Within r2SCAN+rVV10, orthorhombic UZnCsTe3 in Cmcm is found to have a zz component of the Cs electric-field-gradient tensor in its principal axis system of 2.42 ×10²¹ V/m², a Cs-site field-gradient asymmetry parameter of 0.65, an abs(CQ) for Cs of 0.201 MHz, a highest ν_NQR(Cs) of 0.041 MHz, a zz component of the Zn electric-field-gradient tensor in its principal axis system of -3.20 ×10²¹ V/m² and a Zn-site field-gradient asymmetry parameter of 0.36.

Mn2Pd5In in Pbam was studied in r2SCAN, where its zz component of the Mn electric-field-gradient tensor in its principal axis system equals -0.95 ×10²¹ V/m², its Mn-site field-gradient asymmetry parameter equals 0.63, its abs(CQ) for Mn equals 7.61 MHz, its highest ν_NQR(Mn) equals 2.14 MHz, its zz component of the In electric-field-gradient tensor in its principal axis system equals 4.69 ×10²¹ V/m² and its In-site field-gradient asymmetry parameter equals 0.97.

Within r2SCAN, monoclinic Fe2Y2B2C in C2/m is found to have a zz component of the Y electric-field-gradient tensor in its principal axis system of -3.12 ×10²¹ V/m², an Y-site field-gradient asymmetry parameter of 0.42, a zz component of the Fe electric-field-gradient tensor in its principal axis system of 1.95 ×10²¹ V/m², a Fe-site field-gradient asymmetry parameter of 0.74, a zz component of the B electric-field-gradient tensor in its principal axis system of 1.11 ×10²¹ V/m² and a B-site field-gradient asymmetry parameter of 0.96.

Within r2SCAN+rVV10, monoclinic Na(CH4ON2)Cl·H2O in C2 is found to have a zz component of the Na electric-field-gradient tensor in its principal axis system of -1.14 ×10²¹ V/m², a Na-site field-gradient asymmetry parameter of 0.22, an abs(CQ) for Na of 2.86 MHz, a highest ν_NQR(Na) of 1.44 MHz, a zz component of the C electric-field-gradient tensor in its principal axis system of 2.95 ×10²¹ V/m² and a C-site field-gradient asymmetry parameter of 0.06.

Within r2SCAN+U, monoclinic VLiHP3O10 in P2/c is found to have a zz component of the Li electric-field-gradient tensor in its principal axis system of -0.158 ×10²¹ V/m², a Li-site field-gradient asymmetry parameter of 0.85, an abs(CQ) for Li of 0.153 MHz, a highest ν_NQR(Li) of 0.085 MHz, a zz component of the V electric-field-gradient tensor in its principal axis system of -7.24 ×10²¹ V/m² and a V-site field-gradient asymmetry parameter of 0.16.

orthorhombic NbPN3 in Amm2 was studied in r2SCAN, where its zz component of the Nb electric-field-gradient tensor in its principal axis system equals 16.0 ×10²¹ V/m², its Nb-site field-gradient asymmetry parameter equals 0.18, its abs(CQ) for Nb equals 124 MHz, its highest ν_NQR(Nb) equals 20.6 MHz, its zz component of the P electric-field-gradient tensor in its principal axis system equals -5.80 ×10²¹ V/m² and its P-site field-gradient asymmetry parameter equals 0.25.

Within r2SCAN, tetragonal Ga3MgEu in I-4m2 is found to have a zz component of the Eu electric-field-gradient tensor in its principal axis system of 6.76 ×10²¹ V/m², a Eu-site field-gradient asymmetry parameter of 0.00, an abs(CQ) for Eu of 148 MHz, a highest ν_NQR(Eu) of 44.3 MHz, a zz component of the Mg electric-field-gradient tensor in its principal axis system of -1.41 ×10²¹ V/m² and a Mg-site field-gradient asymmetry parameter of 0.00.

orthorhombic TiZr in Pmma was studied in r2SCAN, where its zz component of the Zr electric-field-gradient tensor in its principal axis system equals 5.04 ×10²¹ V/m², its Zr-site field-gradient asymmetry parameter equals 0.38, its abs(CQ) for Zr equals 21.5 MHz, its highest ν_NQR(Zr) equals 6.27 MHz, its zz component of the Ti electric-field-gradient tensor in its principal axis system equals 1.65 ×10²¹ V/m² and its Ti-site field-gradient asymmetry parameter equals 0.07.

Within r2SCAN, Tl2GaF8 in C2/m is found to have a zz component of the Tl electric-field-gradient tensor in its principal axis system of -11.5 ×10²¹ V/m², a Tl-site field-gradient asymmetry parameter of 0.07, a zz component of the Ga electric-field-gradient tensor in its principal axis system of -5.55 ×10²¹ V/m², a Ga-site field-gradient asymmetry parameter of 0.18, an abs(CQ) for Ga of 22.9 MHz and a highest ν_NQR(Ga) of 11.5 MHz.

Within r2SCAN, tetragonal Sn2BaBrF5 in P4/nmm is found to have a zz component of the Ba electric-field-gradient tensor in its principal axis system of -2.78 ×10²¹ V/m², a Ba-site field-gradient asymmetry parameter of 0.00, an abs(CQ) for Ba of 15.9 MHz, a highest ν_NQR(Ba) of 7.94 MHz, a zz component of the Br electric-field-gradient tensor in its principal axis system of -1.29 ×10²¹ V/m² and a Br-site field-gradient asymmetry parameter of 0.00.

Within r2SCAN, orthorhombic SnPbY in Cmcm is found to have a zz component of the Y electric-field-gradient tensor in its principal axis system of 0.82 ×10²¹ V/m², an Y-site field-gradient asymmetry parameter of 0.85, a zz component of the Pb electric-field-gradient tensor in its principal axis system of -31.1 ×10²¹ V/m², a Pb-site field-gradient asymmetry parameter of 0.03, a zz component of the Sn electric-field-gradient tensor in its principal axis system of 17.8 ×10²¹ V/m² and a Sn-site field-gradient asymmetry parameter of 0.87.

CsInPu2Cl8 in P2/m was studied in r2SCAN+U, where its zz component of the Cs electric-field-gradient tensor in its principal axis system equals -6.31 ×10²¹ V/m², its Cs-site field-gradient asymmetry parameter equals 0.46, its abs(CQ) for Cs equals 0.523 MHz, its highest ν_NQR(Cs) equals 0.110 MHz, its zz component of the In electric-field-gradient tensor in its principal axis system equals 4.18 ×10²¹ V/m² and its In-site field-gradient asymmetry parameter equals 0.98.

Within r2SCAN, Sr3Pd2Zn9 in Immm is found to have a zz component of the Pd electric-field-gradient tensor in its principal axis system of 6.06 ×10²¹ V/m², a Pd-site field-gradient asymmetry parameter of 0.15, an abs(CQ) for Pd of 96.8 MHz and a highest ν_NQR(Pd) of 28.9 MHz.

Within r2SCAN+U+rVV10, rhombohedral Cu4Ca3CsCl12 in R32 is found to have a zz component of the Cs electric-field-gradient tensor in its principal axis system of 1.72 ×10²¹ V/m², a Cs-site field-gradient asymmetry parameter of 0.00, an abs(CQ) for Cs of 0.143 MHz, a highest ν_NQR(Cs) of 0.031 MHz, a zz component of the Ca electric-field-gradient tensor in its principal axis system of -0.27 ×10²¹ V/m² and a Ca-site field-gradient asymmetry parameter of 0.74.

Within r2SCAN, orthorhombic In5MoHf6 in Cmmm is found to have a zz component of the Mo electric-field-gradient tensor in its principal axis system of 3.40 ×10²¹ V/m², a Mo-site field-gradient asymmetry parameter of 0.31, an abs(CQ) for Mo of 1.81 MHz and a highest ν_NQR(Mo) of 0.532 MHz.

Within r2SCAN+U, monoclinic AlCuBa2F9 in P21 is found to have a zz component of the Cu electric-field-gradient tensor in its principal axis system of 26.8 ×10²¹ V/m², a Cu-site field-gradient asymmetry parameter of 0.73, an abs(CQ) for Cu of 142 MHz, a highest ν_NQR(Cu) of 77.3 MHz, a zz component of the Al electric-field-gradient tensor in its principal axis system of -0.99 ×10²¹ V/m² and an Al-site field-gradient asymmetry parameter of 0.61.

Within r2SCAN, Sc12Co6Te in Im-3 is found to have a zz component of the Sc electric-field-gradient tensor in its principal axis system of -3.02 ×10²¹ V/m², a Sc-site field-gradient asymmetry parameter of 0.60, an abs(CQ) for Sc of 16.0 MHz, a highest ν_NQR(Sc) of 3.31 MHz, a zz component of the Co electric-field-gradient tensor in its principal axis system of 5.22 ×10²¹ V/m² and a Co-site field-gradient asymmetry parameter of 0.74.

Within r2SCAN, YMg2Ge in P4/mmm is found to have a zz component of the Y electric-field-gradient tensor in its principal axis system of 2.65 ×10²¹ V/m², an Y-site field-gradient asymmetry parameter of 0.00, a zz component of the Mg electric-field-gradient tensor in its principal axis system of -1.36 ×10²¹ V/m², a Mg-site field-gradient asymmetry parameter of 0.45, an abs(CQ) for Mg of 6.52 MHz and a highest ν_NQR(Mg) of 1.89 MHz.

orthorhombic C10H10Br2CdN2 in Pnnm was studied in r2SCAN+rVV10, where its zz component of the N electric-field-gradient tensor in its principal axis system equals -7.01 ×10²¹ V/m², its N-site field-gradient asymmetry parameter equals 0.23, its abs(CQ) for N equals 3.47 MHz, its highest ν_NQR(N) equals 2.80 MHz, its zz component of the Cd electric-field-gradient tensor in its principal axis system equals -9.70 ×10²¹ V/m² and its Cd-site field-gradient asymmetry parameter equals 0.06.

Within r2SCAN+rVV10, trigonal ThLiNaBr6 in P-31c is found to have a zz component of the Br electric-field-gradient tensor in its principal axis system of -7.77 ×10²¹ V/m², a Br-site field-gradient asymmetry parameter of 0.79, an abs(CQ) for Br of 58.0 MHz and a highest ν_NQR(Br) of 31.9 MHz.

monoclinic FePbTlBr5 in C2/c was studied in r2SCAN+U+rVV10, where its zz component of the Tl electric-field-gradient tensor in its principal axis system equals 13.9 ×10²¹ V/m², its Tl-site field-gradient asymmetry parameter equals 0.28, its zz component of the Pb electric-field-gradient tensor in its principal axis system equals -18.5 ×10²¹ V/m², its Pb-site field-gradient asymmetry parameter equals 0.09, its zz component of the Fe electric-field-gradient tensor in its principal axis system equals 18.9 ×10²¹ V/m² and its Fe-site field-gradient asymmetry parameter equals 0.34.

monoclinic In2CuSr8 in C2/m was studied in r2SCAN, where its zz component of the Cu electric-field-gradient tensor in its principal axis system equals -0.40 ×10²¹ V/m², its Cu-site field-gradient asymmetry parameter equals 0.53, its abs(CQ) for Cu equals 2.15 MHz, its highest ν_NQR(Cu) equals 1.12 MHz, its zz component of the In electric-field-gradient tensor in its principal axis system equals -8.19 ×10²¹ V/m² and its In-site field-gradient asymmetry parameter equals 0.59.

tetragonal SnBiTlCl6 in P42nm was studied in r2SCAN+rVV10, where its zz component of the Sn electric-field-gradient tensor in its principal axis system equals -2.56 ×10²¹ V/m² and its Sn-site field-gradient asymmetry parameter equals 0.30.

monoclinic C4H8MnN2O6 in C2/c was studied in r2SCAN+U+rVV10, where its zz component of the N electric-field-gradient tensor in its principal axis system equals -5.03 ×10²¹ V/m², its N-site field-gradient asymmetry parameter equals 0.54, its abs(CQ) for N equals 2.49 MHz, its highest ν_NQR(N) equals 2.20 MHz, its zz component of the Mn electric-field-gradient tensor in its principal axis system equals 0.85 ×10²¹ V/m² and its Mn-site field-gradient asymmetry parameter equals 0.43.

orthorhombic AgYSrSeS2 in Cmcm was studied in r2SCAN, where its zz component of the Y electric-field-gradient tensor in its principal axis system equals 4.28 ×10²¹ V/m², its Y-site field-gradient asymmetry parameter equals 0.39, its zz component of the Se electric-field-gradient tensor in its principal axis system equals -7.05 ×10²¹ V/m², its Se-site field-gradient asymmetry parameter equals 0.48, its zz component of the S electric-field-gradient tensor in its principal axis system equals 4.81 ×10²¹ V/m² and its S-site field-gradient asymmetry parameter equals 0.25.

Within r2SCAN, cubic Ni5CuTe8 in F-43m is found to have a zz component of the Cu electric-field-gradient tensor in its principal axis system of 0.00 ×10²¹ V/m².

Within r2SCAN, tetragonal Bi2Pd7Ca in I4/mmm is found to have a zz component of the Ca electric-field-gradient tensor in its principal axis system of -0.41 ×10²¹ V/m², a Ca-site field-gradient asymmetry parameter of 0.00, an abs(CQ) for Ca of 0.403 MHz, a highest ν_NQR(Ca) of 0.086 MHz, a zz component of the Bi electric-field-gradient tensor in its principal axis system of -22.4 ×10²¹ V/m² and a Bi-site field-gradient asymmetry parameter of 0.00.

Within r2SCAN, monoclinic In3Rh2Mg4 in C2/m is found to have a zz component of the Rh electric-field-gradient tensor in its principal axis system of -2.99 ×10²¹ V/m² and a Rh-site field-gradient asymmetry parameter of 0.81.

Within r2SCAN, tetragonal Pd3ScCa2 in P4/mmm is found to have a zz component of the Ca electric-field-gradient tensor in its principal axis system of -1.36 ×10²¹ V/m², a Ca-site field-gradient asymmetry parameter of 0.00, an abs(CQ) for Ca of 1.34 MHz, a highest ν_NQR(Ca) of 0.288 MHz, a zz component of the Sc electric-field-gradient tensor in its principal axis system of 1.18 ×10²¹ V/m² and a Sc-site field-gradient asymmetry parameter of 0.00.

rhombohedral Ca2SeS in R-3m was studied in r2SCAN, where its zz component of the S electric-field-gradient tensor in its principal axis system equals -0.65 ×10²¹ V/m², its S-site field-gradient asymmetry parameter equals 0.00, its abs(CQ) for S equals 1.10 MHz and its highest ν_NQR(S) equals 0.548 MHz.

Within r2SCAN, monoclinic GaSr2Ge6 in C2/m is found to have a zz component of the Sr electric-field-gradient tensor in its principal axis system of -2.77 ×10²¹ V/m², a Sr-site field-gradient asymmetry parameter of 0.60, an abs(CQ) for Sr of 20.4 MHz, a highest ν_NQR(Sr) of 3.30 MHz, a zz component of the Ga electric-field-gradient tensor in its principal axis system of -4.96 ×10²¹ V/m² and a Ga-site field-gradient asymmetry parameter of 0.03.

Within r2SCAN, rhombohedral Al2Nb5C3 in R-3m is found to have a zz component of the Al electric-field-gradient tensor in its principal axis system of -4.12 ×10²¹ V/m², an Al-site field-gradient asymmetry parameter of 0.00, an abs(CQ) for Al of 14.6 MHz and a highest ν_NQR(Al) of 4.39 MHz.